Calculated properties

We ran GGA-PBEsol on corundum-type V2O3 [R-3c, no. 167] (under biaxial strain of -0.5% in the (11-20) plane) and found that its calculated Eg is 0.00 eV. Experimentally, unstrained V2O3 (phase not stated) has a band gap of 0.6 eV (approximate, insulating phase below about 150 K).

We ran r2SCANh on cubic Rb2MgCdF6 [Fm-3m, no. 225] and found that its calculated direct band gap is 6.935 eV.

When Co2Pt [C2/m] (spins up-up-down-down) is calculated with GGA-PBEsol, the mean NN distance is 2.468 Å.

We ran PET-OMat-S (machine-learned potential) on tetragonal WRu5Al4 [P4/mmm, no. 123] and found that its Hill-averaged shear modulus GH is 94.25 GPa, its Hill-averaged Young's modulus is 245.5 GPa, its elastic constant C11 is 288.7 GPa, its elastic constant C12 is 142.5 GPa, its elastic constant C13 is 176.5 GPa and its elastic constant C33 is 302.1 GPa.